Tl2O3 (#167) by r²SCAN → computed band gap 0.0 eV [observed: Tl2O3 (Ia-3): optical gap 1.6 eV]